crystal & space group & method & volume [Å3/atom] \\
\hline
cubic MgScPtRh & #216 & r²SCAN-L & 16.2 \\
orthorhombic Hf$_{6}$Nb$_{2}$MoIn$_{3}$ & #65 & HSE06 & 20.7 \\
monoclinic SrMgO$_{4}$ & #5 & PBEsol & 12.1 \\
Pd2GeSi & Fm-3m & PBEsol & 14.5 \\